1. amorphous SiO2 with 4.1 OH per nm², reaction [C4H10O3P]* + Ru(PhEt)(Et-chd) → [C4H10O3P]Ru(PhEt)* + Et-chd (Ru(PhEt)(Et-chd) = (1-ethyl-1,4-cyclohexadiene)(ethylbenzene)ruthenium) at a full inhibitor layer of butylphosphonic acid (bound by BuPO3H2 + OH* → PC4H10O3* + H2O; 3.4 per nm²), 1.45 nm² cell, gas at 10 Pa: transition-state theory on HSE06-D3(BJ)//r2SCAN+rVV10 (remark: not checked against measurements; no saddle was found; one patch of a glass that a learned potential made; the products lie above the transition state; the slab has a lower form; with estimated vibrations) log10 of the fraction of impinging molecules that react at 250 °C -26.4
2. gas-phase reaction Fe(C6H6)(chd) → Fe(chd) + C6H6, chd: 1,3-cyclohexadiene: a collision-limit estimate on PBE0-D3(BJ) (remark: not checked against measurements) log₁₀ of the upper-bound high-pressure-limit rate coefficient in s⁻¹ at 200 °C 0.7, log₁₀ of the upper-bound high-pressure-limit rate coefficient in s⁻¹ at 300 °C 4.1, log₁₀ of the upper-bound high-pressure-limit rate coefficient in s⁻¹ at 400 °C 6.5
3. zinc(II) oxide, N_i, charge +1, spin 1, about Cs symmetry, nucleus: O with 4 Zn at 1.93 to 1.98 Å, 2.95 Å from the atom with the most spin, mean of 2 alike: PBEsol on HSE06 geometries isotropic ¹⁷O HFCC -6.54 MHz, b(¹⁷O) in A∥ = a + 2b -2.78 MHz, ¹⁷O quadrupole coupling constant -0.80 MHz, spin-up minus spin-down electron count in the atom's Voronoi cell 0.033 electrons
4. near-interface regular oxygen atom, a-Al2O3 on a-InGa3Zn2O8, 0.7 Å into the amorphous Al2O3 from interface 1, total charge +1, reaction: O-H → H on another O, sought towards the channel's middle: DFT-HSE06 (remark: one path at one site in one model; not checked against measurements) barrier height for the reverse reaction 1.61 eV
5. otherwise H-covered Si(001)-2×1, with one Ge atom just under the site, reaction Ge2H6(g) → GeH3* + GeH3* (dissociative adsorption) at the two atoms of one dimer (bare Si and bare Si), 2.36 nm² cell: HSE06-D3(BJ)//r2SCAN+rVV10 (remark: not checked against measurements) reactant adsorption energy (negative if bound) -0.69 eV, energy of reaction, from isolated reactants to product -2.87 eV
6. diffusion of the Si vacancy in bulk C11b MoSi2: RPBE (remark: not checked against measurements) E_m 0.53 eV
7. polar orthorhombic (Pca21) HfO2 with Si on 3.12% of the cation sites and uncompensated vacancies on 3.12% of the O sites, stress-free, one quasi-random Hf31SiO62 cell: HSE06 on r2SCAN+rVV10 geometries (remark: not checked against measurements) calculated VBM–CBM gap (counting any defect levels) 2.10 eV
8. Mo(C6H6)(CO)3(ads) → Mo(CO)3(ads) + C6H6(ads) on O-covered Mo(110), initial O coverage 11.4 atoms nm⁻², 1.75 nm² cell: RPBE//rev-vdW-DF2 (remark: the layer has a lower arrangement that the search missed; the surface itself rearranges; the layer rearranges into a higher form than its reference, and a lower one may exist; only an estimate, as no saddle converged; the clean surface's cell may differ in width; the clean surface's value is doubtful) ΔE_TS relative to the clean surface (gas-phase reference for both) 5.26 eV
9. CH2N* → HCN* + H* step on ruthenium/silicon-terminated CsCl-type RuSi(110): optB88-vdW//rev-vdW-DF2 (remark: not checked against measurements) reaction energy relative to isolated adsorbed species, without coadsorbate interactions 1.06 eV
10. aluminum nitride (P6_3mc), substitutional C on the N site at the (10-10) IDB*, charge -1: DFT-r2SCAN (remark: not checked against measurements) segregation energy at the site closest to the fault plane (negative = bound) 0.068 eV, E_seg at the most stable site near the fault, negative for binding -0.036 eV
11. the reaction CH3CNCH2* → CH3CNCH* + H* on Ni-terminated δ-Ni2Si(100) (axes b < a < c): harmonic transition-state theory on optB88-vdW//rev-vdW-DF2 (remark: the same calculation in rev-vdW-DF2 missed its lab check on barriers) log10 of the rate constant of the forward reaction in s⁻¹ at 200 °C 5.3, log10 of the rate constant of the forward reaction in s⁻¹ at 300 °C 6.7, log10 of the rate constant of the forward reaction in s⁻¹ at 400 °C 7.7, log10 of the reverse rate constant in s⁻¹ at 300 °C, per site at unit coverages 9.2
12. ruthenium metal, Cd_Ru: DFT-r2SCAN (remark: the same calculation in PBEsol missed its lab check) V_rel 4.9 Å3, formation energy sensitivity to equibiaxial tensile strain in the (001) plane, ∂E_form/∂ε -105 meV/%, ∂E_form/∂ε for [100] uniaxial loading with free lateral relaxation, tensile strain positive -39 meV/%
13. adsorbed SiClI3 on Ni/Si-terminated NiSi(111): detailed balance with unit sticking on rev-vdW-DF2 (remark: this method missed its lab check on binding energies) log₁₀ of the desorption rate coefficient in s⁻¹ at 200 °C 9.9, log₁₀ of the desorption rate coefficient in s⁻¹ at 300 °C 11.1, log₁₀ of the desorption rate coefficient in s⁻¹ at 400 °C 12.0
14. aqueous Si(OH)2-O in the ring Si(OH)2O(Si(OH)2O)3, before any attack on the bond shown by the dash: B3LYP-D4/C-PCM d(Si–O) for the bond to the leaving group 1.638 Å
15. SiCl2F2* → SiClF2* + Cl* on Co/Si-terminated CoSi(100): harmonic transition-state theory on rev-vdW-DF2 (remark: this method missed its lab check on barriers; an adsorbed state has a lower form, perhaps behind a barrier; DFT didn't follow the whole path) log10 of the rate constant of the forward reaction in s⁻¹ at 200 °C 9.0, log10 of the rate constant of the forward reaction in s⁻¹ at 300 °C 9.5, log10 of the rate constant of the forward reaction in s⁻¹ at 400 °C 9.9
16. alpha-stannous oxide, C_i: r2SCAN+rVV10 Bader charge of the C atom in charge state -2 -1.62 e